Task: estimate the DFT (PBEsol) result for the (11-20) face of WC-type molybdenum phosphide (thickness t = 11.2 Å).
Answer: γ_surf 2.7 J/m2